First-principles data

[MACE-MPA-0 (machine-learned potential)] klockmannite CuSe (P63/mmc), -0.75% biaxial strain in the (0001) plane: E_strain = 1.177 meV/atom, average in-plane stress (tensile positive) = -1.236 GPa
[PET-OMAD-S (machine-learned potential)] Zr2CN (#166), under biaxial strain of -1.5% in the (0001) plane: E_strain = 7.626 meV/atom, average in-plane stress (tensile positive) = -6.738 GPa
[MACE-MPA-0 (machine-learned potential)] Sr2HfSnO6 (I4/m), -3% biaxial strain in the (001) plane: E_strain = 22.83 meV/atom, average in-plane stress (tensile positive) = -9.296 GPa
[GFN1-xTB (tight binding)] CSi2N4 (#11), under uniaxial strain of -1% in the [010] direction: E_strain = 1.149 meV/atom, applied uniaxial stress (σ > 0 for tension) = -3.952 GPa
[optB88-vdW] 1T-HfS2 (P-3m1), -1.5% biaxial strain in the (0001) plane: E_strain = 5.520 meV/atom, average in-plane stress (tensile positive) = -2.714 GPa
[PBEsol] Cd3ZnS4 (P-43m), -1% biaxial strain in the (001) plane: E_strain = 0.850 meV/atom, average in-plane stress (tensile positive) = -0.595 GPa
[PET-OMat-S+D3(BJ) (machine-learned potential)] BiSbSeTe2 (#8), under biaxial strain of -3% in the (001) plane: E_strain = 9.306 meV/atom, average in-plane stress (tensile positive) = -1.573 GPa
[PBE] GeSi2O6 (#5), +1.5% [001] uniaxial strain, lateral dimensions fixed: E_strain = 0.613 meV/atom, applied uniaxial stress (σ > 0 for tension) = 1.375 GPa
[MACE-MPA-0 (machine-learned potential)] NiAs2O6 (#162), +2% equibiaxial strain in (0001), other strain components zero: E_strain = 11.84 meV/atom, average in-plane stress (tensile positive) = 8.802 GPa
[PET-MAD-S 1.6 (machine-learned potential)] YHf2Zr (#25), under uniaxial strain of +1.2% in the [001] direction: E_strain = 1.320 meV/atom, applied uniaxial stress (σ > 0 for tension) = 1.363 GPa
[r2SCAN+SOC] Al2PBi (R-3m), +2.4% biaxial strain in the (0001) plane (remark: doubtful: it includes the strain energy of another functional's geometry): E_strain = -2.848 meV/atom
[PBE] half-Heusler YPtBi, +2% [111] uniaxial strain, lateral dimensions fixed: E_strain = 4.175 meV/atom, applied uniaxial stress (σ > 0 for tension) = 2.653 GPa
[PBEsol] RbLiTa2O6 (#25), under uniaxial strain of +1% in the [100] direction: E_strain = 1.291 meV/atom, applied uniaxial stress (σ > 0 for tension) = 3.445 GPa
[PBEsol] Ga4As3Sb (#8), under biaxial strain of +1% in the (001) plane: E_strain = 1.624 meV/atom, average in-plane stress (tensile positive) = 1.129 GPa
[MACE-MPA-0 (machine-learned potential)] KLaRu2O6 (#123), shear strain of +2.4% between the [110] and [001] directions: E_strain = 1.410 meV/atom, shearing stress = 1.476 GPa
[PET-OMAD-S (machine-learned potential)] delta-WN, shear strain of +1.8% between the [11-20] and [0001] directions: E_strain = 0.818 meV/atom, shearing stress = 1.372 GPa
[PBE] Ag2GaAlO4 (#187), under biaxial strain of +1.6% in the (10-10) plane: E_strain = 6.028 meV/atom, average in-plane stress (tensile positive) = 5.135 GPa
[LDA] NaCl-type SnSb, under uniaxial strain of -2% in the [111] direction: E_strain = 1.374 meV/atom, applied uniaxial stress (σ > 0 for tension) = -0.746 GPa
[SevenNet-0 (machine-learned potential)] NiAs-type CrTe, under biaxial strain of -2% in the (0001) plane: E_strain = 4.374 meV/atom, average in-plane stress (tensile positive) = -1.314 GPa
[PW91] Mg2CdZnO4 (P4/mmm), -0.5% biaxial strain in the (100) plane: E_strain = 0.409 meV/atom, average in-plane stress (tensile positive) = -1.194 GPa
[PET-MAD-S 1.6 (machine-learned potential)] NaCuSe (#129), under uniaxial strain of +2.4% in the [110] direction: E_strain = 1.426 meV/atom, applied uniaxial stress (σ > 0 for tension) = 0.942 GPa
[PET-OMat-S (machine-learned potential)] γ-Y2Si2O7 (P21/c), -0.75% biaxial strain in the (001) plane: E_strain = 1.026 meV/atom, average in-plane stress (tensile positive) = -1.639 GPa
[LDA] SrNbSbS6 (#149), under uniaxial strain of +3% in the [0001] direction: E_strain = 1.955 meV/atom, applied uniaxial stress (σ > 0 for tension) = 0.859 GPa
[Tersoff (force field)] GeSi5 (#51), under uniaxial strain of -1.6% in the [010] direction: E_strain = 2.302 meV/atom, applied uniaxial stress (σ > 0 for tension) = -2.226 GPa